First-principles data

* native oxide of molybdenum, modeled as amorphous MoO3 with 4.1 OH per nm², reaction [C2H3O2]* + MoO2Cl2 → Cl* + [C2H3O2]MoO2Cl* at a full inhibitor layer of acetic acid (bound by AcOH + OH* → C2H3O2* + H2O; 4.1 per nm²), simulation cell cross-section 1.46 nm²: rev-vdW-DF2//r2SCAN+rVV10 (remark: not checked against measurements; one patch of a glass that a learned potential made; the reference layer relaxed to a lower form) reaction energy from the separated reactants to the adsorbed products -0.65 eV
* clean Ru(0001), reaction SiH2(NEt2)2 → C8H21N2Si* + H* (by C-H scission; SiH2(NEt2)2 = bis(diethylamino)silane) at a full inhibitor layer of butanethiol (bound by BuSH → C4H9S* + ½ H2; 5.7 per nm²), less one molecule per cell,, simulation cell cross-section 1.57 nm²: rev-vdW-DF2//r2SCAN+rVV10 (remark: not checked against measurements) reaction energy from the separated reactants to the adsorbed products 0.34 eV
* bare cubic TaN(100), distorted, reaction Hf(NMe2)4 → C8H23HfN4* + H* (by C-H scission, with the H going to the surface's N; Hf(NMe2)4 = tetrakis(dimethylamido)hafnium), 1.54 nm² cell: optB88-vdW//r2SCAN+rVV10 (remark: r2SCAN+rVV10 missed its lab check on barriers; a structure isn't fully relaxed; includes a rearrangement of the surface; its electronic state is in doubt; the ideal slab's distortion is peculiar to this cell) reaction barrier from the adsorbed state 1.37 eV
* bare Cu(111), reaction HfCpCl3 → Hf(C5H5)Cl2* + Cl* (HfCpCl3 = trichloro(cyclopentadienyl)hafnium) at a full inhibitor layer of acetic acid (bound by AcOH → C2H3O2* + ½ H2; 6.7 per nm²), less one molecule per cell,, 1.48 nm² cell: optB88-vdW//r2SCAN+rVV10 (remark: not checked against measurements; the inhibitors move aside, over an unknown barrier) reaction energy from the separated reactants to the adsorbed products -0.82 eV
* clean W(110), reaction [C6H6N]* + WF6 → F* + [C6H6N]WF5* at a full inhibitor layer of aniline (bound by aniline → C6H6N* + ½ H2; 2.7 per nm²), simulation cell cross-section 1.48 nm²: rev-vdW-DF2//r2SCAN+rVV10 (remark: not checked against measurements) reaction energy from the separated reactants to the adsorbed products -0.70 eV
* Si0.5Ge0.5(100), with OH on each dimer's Si and H on its Ge, on alternate sides of the row, reaction MoO2Cl2 → MoOCl2(H)* + O* (in which the surface's Si-Ge bond parts, with what it took from the surface in brackets) at a full inhibitor layer of (dimethylamino)trimethylsilane (bound by SiMe3(NMe2) + H* → SiC3H9* + C2H7N; 3.3 per nm²), less one molecule per cell,, 1.22 nm² cell: rev-vdW-DF2//r2SCAN+rVV10 (remark: not checked against measurements; one random arrangement of the alloy; other bonds change too) reaction energy from the separated reactants to the adsorbed products -0.78 eV
* a-HfO2 with a surface OH coverage of 6.7 per nm², reaction C7H5O2* + H* → PhCOOH at a full inhibitor layer of benzoic acid (bound by PhCOOH + OH* → C7H5O2* + H2O; 5.0 per nm²), simulation cell cross-section 1.19 nm²: transition-state theory on ωB97M-V//r2SCAN+rVV10 (remark: r2SCAN+rVV10 missed its lab check on layers' densities and losses; one patch of a glass that a learned potential made; the loss may only thin the layer) log10 of the net rate per site in s⁻¹ at 150 °C, ignoring competing reactions -3.7, log10 of the net rate per site in s⁻¹ at 250 °C, ignoring competing reactions 0.8, log10 of the net rate per site in s⁻¹ at 350 °C, ignoring competing reactions 3.8, log10 of the net rate per site in s⁻¹ at 450 °C, ignoring competing reactions 5.9
* a-Al2O3 with a surface OH coverage of 7.2 per nm², H2O adsorbed on a full inhibitor layer of acetylacetone (enol) (bound by Hacac + OH* → C5H7O2* + H2O; 3.6 per nm²), 1.11 nm² periodic slab, gas held at 10 Pa: transition-state theory on HSE06-D3(BJ)//r2SCAN+rVV10 (remark: r2SCAN+rVV10 missed its lab check on layers' densities and losses; one patch of a glass that a learned potential made; the slab has a lower form) log10(θ) at adsorption-desorption equilibrium for the intact molecule, 250 °C, reactions ignored -4.9
* clean TiN(100) surface, reaction TiBr4 → TiBr3* + Br*, simulation cell cross-section 1.16 nm²: optB88-vdW//r2SCAN+rVV10 (remark: r2SCAN+rVV10 missed its lab check on barriers) reaction barrier from the adsorbed state 0.96 eV, TS energy relative to separated reactants -2.99 eV
* SiOCH, modeled as methylated amorphous SiO2 with 2.8 Si-CH3 and 1.4 OH per nm², reaction O-H* + TiI4 → O-TiI3* + HI at a full inhibitor layer of (dimethylamino)trimethylsilane (bound by SiMe3(NMe2) + H* → SiC3H9* + C2H7N; 0.7 per nm²), 1.45 nm² periodic slab, gas held at 10 Pa: transition-state theory on optB88-vdW//r2SCAN+rVV10 (remark: not checked against measurements; one patch of a glass that a learned potential made; the slab may have a lower form; with estimated vibrations) Arrhenius activation energy at 400 °C, relative to the adsorbed state 0.93 eV, log10 of the first-order rate constant for reaction of the adsorbed species, in s⁻¹, at 400 °C 6.3, log10 kr (reverse reaction, kr in s⁻¹) at 400 °C 8.7, Arrhenius activation energy of the gaseous product's desorption step, 400 °C 0.37 eV, log10 k_des (k_des in s⁻¹) for the gaseous product at 400 °C 11.3, log10 of the reactive sticking coefficient at 400 °C -6.0
* Cu2O(100) with 5.6 bridging OH per nm² (a model of copper's native oxide), carrying the product of O-H* + MoOCl4 → O-MoOCl3* + HCl, reaction MoOCl3* + H2 → MoHCl3(OH)*, 1.43 nm² cell, gas at 10 Pa: transition-state theory on optB88-vdW//r2SCAN+rVV10 (remark: not checked against measurements; the precursor's own reaction is doubtful; with estimated vibrations) log10 of the first-order rate constant for reaction of the adsorbed species, in s⁻¹, at 250 °C -5.7
* a-Ta2O5 with a surface OH coverage of 4.7 per nm², reaction Mo(MeCp)(CO)2(NO) → Mo(CO)2(NO)* + MeCp* (Mo(MeCp)(CO)2(NO) = dicarbonyl(methylcyclopentadienyl)(nitrosyl)molybdenum), simulation cell cross-section 1.27 nm²: HSE06-D3(BJ)//r2SCAN+rVV10 (remark: not checked against measurements; one patch of a glass that a learned potential made; the slab has a lower form) reaction energy before product desorption, relative to the separated reactants, with the surface annealed -0.47 eV
* Si(100)-(2×1), with one H on each dimer atom, carrying the product of Si-H* + Ru(dmpd)2 → Si-Ru(dmpd)* + Hdmpd (with further changes of bonds), reaction RuH(dmpd)* + H2 → RuH2* + Hdmpd, 1.18 nm² periodic slab, gas held at 10 Pa: transition-state theory on rev-vdW-DF2//r2SCAN+rVV10 (remark: not checked against measurements; a higher saddle may lie on the way; other bonds change too; the precursor's own reaction is doubtful) log10 kr (reverse reaction, kr in s⁻¹) at 250 °C 7.1
* bare Mo(110), Si(NCO)4 adsorbed on a full inhibitor layer of aniline (bound by aniline → C6H6N* + ½ H2; 2.6 per nm²), less one molecule per cell,, 1.54 nm² cell, gas at 10 Pa: transition-state theory on r2SCAN+rVV10 (remark: not checked against measurements; with estimated vibrations) log10(θ) at adsorption-desorption equilibrium for the intact molecule, 250 °C, reactions ignored 0.0
* amorphous WO3, OH coverage 4.1 nm⁻² (native WOx model), reaction O-H* + MoO2Cl2 → O-MoO2Cl* + HCl at a full inhibitor layer of trimethoxy(propyl)silane (bound by Si(nPr)(OMe)3 + H* → SiC5H13O2* + CH4O; 2.0 per nm²), simulation cell cross-section 1.46 nm²: r2SCAN+rVV10 (remark: not checked against measurements; from a constrained structure, not a true saddle; one patch of a glass that a learned potential made) TS energy relative to separated reactants 0.42 eV, reaction barrier from the adsorbed state 1.15 eV, TS energy on the inhibited surface relative to that on the uninhibited surface, each at its best site 0.72 eV
* OH-terminated hexagonal La2O3(0001) at a coverage of 10.0 OH nm⁻², reaction O-H* + HfCp(NMe2)3 → O-Hf(NMe2)3* + CpH (HfCp(NMe2)3 = (cyclopentadienyl)tris(dimethylamido)hafnium), 1.20 nm² periodic slab, gas held at 10 Pa: transition-state theory on rev-vdW-DF2//r2SCAN+rVV10 (remark: this method missed its lab check on sticking probabilities; a lower path may exist; includes a rearrangement of the surface; other bonds change too; the slab has a lower form; the surface has many forms, and lower ones may exist; with estimated vibrations) log10 of the net rate per site in s⁻¹ at 150 °C, ignoring competing reactions -1.5, log10 of the net rate per site in s⁻¹ at 250 °C, ignoring competing reactions -2.3, log10 of the net rate per site in s⁻¹ at 350 °C, ignoring competing reactions -2.8, log10 of the net rate per site in s⁻¹ at 450 °C, ignoring competing reactions -3.2
* hydroxylated (0001) surface of wurtzite ZnO with 5.6 bridging OH groups per nm², reaction [C4H9S]* + Hf(NMe2)4 → NMe2* + [C4H9S]Hf(NMe2)3 (Hf(NMe2)4 = tetrakis(dimethylamido)hafnium) at a full inhibitor layer of butanethiol (bound by BuSH + OH* → C4H9S* + H2O; 5.5 per nm²), less one molecule per cell,, 1.44 nm² periodic slab, gas held at 10 Pa: transition-state theory on r2SCAN+rVV10 (remark: not checked against measurements; from a constrained structure, not a true saddle; the polar slab has an unscreened field; with estimated vibrations) log10 of the attempt frequency for reaction from the adsorbed state in s⁻¹ at 250 °C 7.7